First-principles data

Compound; Space group; Case; Method; Remark; Result; experimental value
hexagonal SnSiO4; P63mc, no. 186; -; GGA-PBEsol; doubtful: it includes the strain energy of another functional's geometry; formation energy -1.98 eV per atom; -
trigonal CoCu5Sn6; P-3m1, no. 164; -2% uniaxial strain along [1-100]; GGA-PBE; -; average strain perpendicular to the loading direction 0.726 %; -
LiTaRu2; Fm-3m; -; GGA-PBEsol; -; "electronic density of states near the Fermi level (within about 0.2 eV) 0.820 states/eV per atom; mean magnitude of the group velocity on the Fermi surface 3.956 10⁵ m/s"; -
trigonal CaMn2P2; P-3m1, no. 164; spins ferromagnetic; GGA-PBEsol; -; formation energy -0.72 eV per atom; -
orthorhombic perovskite strontium zirconate; Pnma, no. 62; +0.75% biaxial strain in the (001) plane; GGA-PBEsol; -; "unit-cell edge length a 5.859 angstrom; unit-cell edge length b 8.224 angstrom; unit cell dimension c 5.723 angstrom; density ρ 5.464 g/cm³; mean nearest-neighbour distance 2.178 angstrom; smallest first-neighbour distance of oxygen 2.094 angstrom"; "SrZrO3 (perovskite, Pnma): a = 4.101 Å (on the paper's own axes); unstrained SrZrO3 (Pnma): density 5.48 g/cm³"
Cu2ZrWO6; R-3; -; GGA-PBE; -; volume per atom 11.5 Å3/atom; -
h-magnesium oxide; P63/mmc, no. 194; +2.25% uniaxial strain along [0001]; rigid-ion Morse (force field); -; "total energy per atom referenced to zero strain 3.229 meV atom⁻¹; uniaxial stress (tension positive) 3.916 GPa"; -
rhombohedral Hf3NbN4; R-3m, no. 166; -1% biaxial strain in the (0001) plane; GGA-PBE; -; strain perpendicular to the (0001) plane 0.932 %; -